According to GGA-PBE, Cu5 In3 O4 in C2/m (at 15 GPa) has a V/N of 12.9 Å3/atom.